Measurements on BaSO4 (Pnma) find a formation enthalpy of -2.531 eV/atom (298.15 K). Within optB86b-vdW, barite (barium sulfate) is found to have an energy of formation of -2.4 eV/atom.